1. HfTiZr2O8 (P-42m): MACE-MPA-0 (machine-learned potential) (remark: doubtful: the cell and its end members may not have kept one structure) energy of mixing from HfZrO4 and TiZrO4 in the Pban structure -10.89 meV/atom